When Zn3WN4 in P6_3mc, hexagonal is calculated with r2SCAN, the calculated density is 7.44 g cm⁻³, the decomposition energy (negative if stable) is -184 meV atom⁻¹ and the cohesive energy of the solid is 4.36 eV atom⁻¹.

When PtPo in P6_3/mmc, hexagonal is calculated with r2SCAN+rVV10, the calculated density is 14.37 g cm⁻³, the decomposition energy (negative if stable) is 97 meV atom⁻¹, the cohesive energy of the solid is 4.42 eV atom⁻¹ and the electronic density of states at the Fermi level N(E_F) is 0.53 per eV per atom.

We ran r2SCAN+rVV10 on PbO in C2/c, monoclinic and found that its calculated density is 9.72 g cm⁻³, its decomposition energy (negative if stable) is 15 meV atom⁻¹ and its cohesive energy of the solid is 4.23 eV atom⁻¹. Experiment gives PbO (red, P4/nmm) a density of 9.35 g/cm³ (298 K) and a cohesive energy of 3.4214 eV per atom (0 K).

When SrY4As4 in I4/mmm is calculated with r2SCAN, the calculated density is 4.89 g cm⁻³, the cohesive energy of the solid is 4.89 eV atom⁻¹ and the electronic density of states at the Fermi level N(E_F) is 0.253 per eV per atom.

We ran r2SCAN on Ti2CSe in P63/mmc and found that its calculated density is 5.78 g cm⁻³, its decomposition energy (negative if stable) is -73 meV atom⁻¹, its cohesive energy of the solid is 6.10 eV atom⁻¹ and its electronic density of states at the Fermi level N(E_F) is 0.28 per eV per atom.

When Na4CaP2 in R-3m, rhombohedral is calculated with r2SCAN+rVV10, the calculated density is 2.07 g cm⁻³, the decomposition energy (negative if stable) is 62 meV atom⁻¹ and the cohesive energy of the solid is 2.60 eV atom⁻¹.

We ran r2SCAN+U on LiNi3O4 in C2/m, monoclinic and found that its calculated density is 5.81 g cm⁻³ and its decomposition energy (negative if stable) is 5 meV atom⁻¹.

When Ti6Ru5Cu3 in P4/mmm, tetragonal is calculated with PBE, the calculated density is 8.18 g cm⁻³, the decomposition energy (negative if stable) is 31 meV atom⁻¹, the cohesive energy of the solid is 5.97 eV atom⁻¹ and the electronic density of states at the Fermi level N(E_F) is 0.57 per eV per atom.

When Zr5Ga3 in P63/mcm is calculated with r2SCAN, the calculated density is 6.76 g cm⁻³, the decomposition energy (negative if stable) is 4 meV atom⁻¹, the cohesive energy of the solid is 5.20 eV atom⁻¹ and the electronic density of states at the Fermi level N(E_F) is 0.63 per eV per atom.

We ran r2SCAN+rVV10 on K2Nb3Br9 in C2/m, monoclinic and found that its calculated density is 4.42 g cm⁻³, its decomposition energy (negative if stable) is -7 meV atom⁻¹ and its cohesive energy of the solid is 3.88 eV atom⁻¹.

We ran r2SCAN+rVV10 on KAlF4 in P4/mbm, tetragonal and found that its calculated density is 3.09 g cm⁻³, its decomposition energy (negative if stable) is -2 meV atom⁻¹ and its cohesive energy of the solid is 5.06 eV atom⁻¹.

We ran r2SCAN on Ac3BeAlS7 in P63 and found that its calculated density is 5.38 g cm⁻³, its decomposition energy (negative if stable) is 65 meV atom⁻¹ and its cohesive energy of the solid is 5.24 eV atom⁻¹.

When Li2RhP2 in Cmce, orthorhombic is calculated with r2SCAN, the calculated density is 4.03 g cm⁻³, the decomposition energy (negative if stable) is 33 meV atom⁻¹, the cohesive energy of the solid is 3.91 eV atom⁻¹ and the electronic density of states at the Fermi level N(E_F) is 0.25 per eV per atom.

When Ta2H7SiAs3O18 in Pc, monoclinic is calculated with r2SCAN, the calculated density is 4.12 g cm⁻³, the decomposition energy (negative if stable) is 14 meV atom⁻¹ and the cohesive energy of the solid is 4.89 eV atom⁻¹.

When ThHg6 in P4/mmm, tetragonal is calculated with r2SCAN, the calculated density is 13.22 g cm⁻³, the decomposition energy (negative if stable) is 13 meV atom⁻¹, the cohesive energy of the solid is 1.41 eV atom⁻¹ and the electronic density of states at the Fermi level N(E_F) is 0.44 per eV per atom.

When PaRu2Ga in Fm-3m, cubic is calculated with r2SCAN, the calculated density is 12.23 g cm⁻³, the decomposition energy (negative if stable) is 108 meV atom⁻¹, the cohesive energy of the solid is 5.98 eV atom⁻¹ and the electronic density of states at the Fermi level N(E_F) is 0.38 per eV per atom.

When ordered Cs0.5K0.5NbO3 in R3m, rhombohedral is calculated with r2SCAN, the calculated density is 5.33 g cm⁻³, the decomposition energy (negative if stable) is 114 meV atom⁻¹ and the cohesive energy of the solid is 5.77 eV atom⁻¹.

We ran r2SCAN on VRuAs in Pnma, orthorhombic and found that its calculated density is 8.60 g cm⁻³, its decomposition energy (negative if stable) is 18 meV atom⁻¹, its cohesive energy of the solid is 5.06 eV atom⁻¹ and its electronic density of states at the Fermi level N(E_F) is 0.14 per eV per atom.

When Na2ZnPCl in P63/mmc is calculated with r2SCAN, the calculated density is 2.82 g cm⁻³, the decomposition energy (negative if stable) is 8 meV atom⁻¹ and the cohesive energy of the solid is 2.83 eV atom⁻¹.

We ran r2SCAN on NiIr3Be2 in Cmcm, orthorhombic and found that its calculated density is 15.79 g cm⁻³, its decomposition energy (negative if stable) is 72 meV atom⁻¹, its cohesive energy of the solid is 5.93 eV atom⁻¹ and its electronic density of states at the Fermi level N(E_F) is 0.59 per eV per atom.

When Fe2O3 in P2_1/c, monoclinic is calculated with r2SCAN+U, the calculated density is 5.16 g cm⁻³ and the decomposition energy (negative if stable) is 53 meV atom⁻¹. As measured, Fe2O3 (rhombohedral, R-3c) has a density of 5.2749 g/cm³ (300 K).

We ran r2SCAN on Ta4FeP in P4/mcc, tetragonal and found that its calculated density is 14.37 g cm⁻³, its cohesive energy of the solid is 7.02 eV atom⁻¹ and its electronic density of states at the Fermi level N(E_F) is 0.47 per eV per atom. Experiment gives Ta4FeP (P4/mcc) a density of 14.45 g/cm³ (Nb4CoSi type, X-ray density, X-ray diffraction).

We ran r2SCAN+rVV10 on KInS2 in C2/c, monoclinic and found that its calculated density is 3.26 g cm⁻³ and its cohesive energy of the solid is 3.59 eV atom⁻¹.

When RbBr3 in Cmc2_1, orthorhombic is calculated with r2SCAN+rVV10, the calculated density is 3.76 g cm⁻³, the decomposition energy (negative if stable) is 26 meV atom⁻¹ and the cohesive energy of the solid is 2.36 eV atom⁻¹.

We ran r2SCAN+D4 on LuBi3O4Cl4 in Amm2, orthorhombic and found that its calculated density is 7.58 g cm⁻³ and its decomposition energy (negative if stable) is 9 meV atom⁻¹.

We ran r2SCAN on Li3MgPd2Si2 in R3m, rhombohedral and found that its calculated density is 4.79 g cm⁻³, its decomposition energy (negative if stable) is 5 meV atom⁻¹, its cohesive energy of the solid is 3.52 eV atom⁻¹ and its electronic density of states at the Fermi level N(E_F) is 0.31 per eV per atom.

When Lu2OsI2 in R-3m, rhombohedral is calculated with vdW-DF3-opt2, the calculated density is 9.04 g cm⁻³ and the electronic density of states at the Fermi level N(E_F) is 0.38 per eV per atom.

When ScCuZnP2 in P3m1, trigonal is calculated with r2SCAN, the calculated density is 4.82 g cm⁻³, the decomposition energy (negative if stable) is -21 meV atom⁻¹ and the cohesive energy of the solid is 4.06 eV atom⁻¹.

When RhTe in P6_3/mmc, hexagonal is calculated with r2SCAN, the calculated density is 9.58 g cm⁻³, the decomposition energy (negative if stable) is 54 meV atom⁻¹, the cohesive energy of the solid is 4.20 eV atom⁻¹ and the electronic density of states at the Fermi level N(E_F) is 0.58 per eV per atom.

When Ge6HBr5 in P3m1, trigonal is calculated with vdW-DF-cx, the calculated density is 4.41 g cm⁻³ and the decomposition energy (negative if stable) is 41 meV atom⁻¹.

We ran r2SCAN+rVV10 on wurtzite InP and found that its calculated density is 4.75 g cm⁻³, its decomposition energy (negative if stable) is -246 meV atom⁻¹ and its cohesive energy of the solid is 3.44 eV atom⁻¹. Experimentally, InP (cubic, F-43m) has a density of 4.79 g/cm³. Experimentally, InP (zincblende, F-43m) has a cohesive energy of 3.36 eV per atom.

We ran r2SCAN+rVV10 on Hg2AsBr in Pmma, orthorhombic and found that its calculated density is 7.61 g cm⁻³ and its cohesive energy of the solid is 1.74 eV atom⁻¹.